First-principles data

Formula, Case, Theory, Remark, Result
reaction Ru(C2H5)Cp(CO)2* + O* → Ru(C2H5)(CO)2* + cyclo[CH(O)CHCHCHCH]* on Ru(10-15), -, rev-vdW-DF2, "this method missed its lab check; the saddle is only one stage's, and another may be higher; DFT didn't follow the whole path; the saddle is mainly another motion than the bond's breaking", activation barrier from the separately adsorbed reactants 1.82 eV
the reaction N2H4* + Cl* → NH2NH* + HCl* on Rh(111) precovered with 6.0 Cl per nm², 1.01 nm² cell, RPBE//rev-vdW-DF2, -, "activation barrier from the separately adsorbed reactants 1.49 eV; reverse activation barrier from the separately adsorbed products 0.70 eV; energy of the transition state less that on the clean surface, both relative to the gas 0.73 eV"
surface reaction MoCl4* + H* ⟶ MoCl3* + HCl* on the Mo(321) slab, -, optB88-vdW//rev-vdW-DF2, "the same calculation in rev-vdW-DF2 missed its lab check; probably too high; only an estimate, as no saddle converged; a reactant or product has no intact minimum", activation barrier from the separately adsorbed reactants 2.93 eV
surface reaction CH2CH* + O* ⟶ C2H2* + OH* on the Ir(211) slab, -, r2SCAN+rVV10//rev-vdW-DF2, the same calculation in rev-vdW-DF2 missed its lab check, activation barrier from the separately adsorbed reactants 2.02 eV